DFT results

PBEsol gives a neutral nitrogen vacancy (V(N)) in N5 Pa4 Zr1 (space group I4/m) (N-rich limit) a formation energy E_f of 4.33 eV.